Simulation summary

hydroxylated monoclinic HfO2(-111), with 2.3 terminal OH, 2.3 bridging OH and 2.3 H2O per nm², recoil ejection of H from the surface, kick along the outward normal to the H atom, which has 1 H-O bond to the surface and is outermost, 1.31 nm² cell at 0 K by DFT-r2SCAN → pre-recoil H–O bond distance between the kicked species and the surface 0.96 angstrom, pre-recoil Bader charge Q_B of the H that receives the kick 0.59 e, mean partial charge from Bader analysis on the oxygen attached to it before momentum transfer -1.28 e